DFT results

Compound & Symmetry & Case & Functional & Calculated VBM–CBM gap [eV] & experimental value \\
\hline
iron(II) sulfide & P4/nmm & uniaxially strained by +2% along [100], zero transverse strain & r²SCAN & 0.00 & FeS (P-62c): band gap = 0.1 eV (p-type) \\
bismuth nitride & C2/m & - & rev-vdW-DF2 & 0.58 & - \\
TaRu3RhAl3 & Amm2 & - & HSE06 & 0.00 & - \\
α2-trititanium aluminide & - & - & MS2 & 0.00 & band gap = 0 eV (metallic, no gap) \\
Ni$_2$CuSn & I4/mmm & (001) biaxial strain, ε = +2% & LDA+SOC & 0.00 & - \\
YNiSi & P4/nmm & - & vdW-DF-cx & 0.00 & - \\
KTlS$_5$ & Cm & - & LDA & 1.14 & - \\
TiAu$_2$Cu & P4mm & - & HSE06 & 0.00 & - \\
In3Al2As5 & R3m & - & DD-r²SCANH & 1.14 & - \\
α-Ti & P63/mmc & +2% uniaxial strain along [0001], other dimensions held & MS-PBEl & 0.00 & unstrained Ti (P63/mmc): band gap = 0 eV (a metal, no gap) \\
FeB-type hafnium monosilicide & - & (100) biaxial strain, ε = +1.5% & LAK & 0.00 & - \\
ordered WSe$_{0.5}$S$_{0.5}$Te & P1 & - & HSE06+D3(BJ) & 1.23 & - \\